First-principles data

r²SCAN+rVV10 gives a (0001)-cut slab of B4 (wurtzite, P63mc) GaN with 10 cationic layers and vacuum on both sides (2×2 cell, adsorbates: OH⁻ (positive face) and H⁺ (negative face), coverage 3 per 35 Å² on each face) (remark: not checked against measurements; sensitive to the arrangement of H) a vacuum level at the polarization's positive face minus that at its negative face of 1.24 eV.
LDA on r²SCAN+rVV10 geometries predicts that an unsupported 8-cation-layer (101) slab cleaved from ferroelectric o-ZrO2 (Pca21) (polar c axis, 2 N substituting 3 O, 1 times on each face per 37 Å² cell, positive and negative faces as set by the polarization at the cut) (remark: not checked against measurements; the film left that phase as it relaxed, and what it became depends on the search) has a vacuum level at the polarization's positive face minus that at its negative face of 0.01 eV.